VMn2Al3 (P4mm, No. 99) was studied in r²SCAN, where its atomic volume equals 14.1 A^3/atom.
Within r2SCAN+U, La3CoO7 (Cmcm, No. 63) is found to have a saturation magnetisation μ_0M_s of 0.16 T and a DOS spin polarization at EF of 1 %.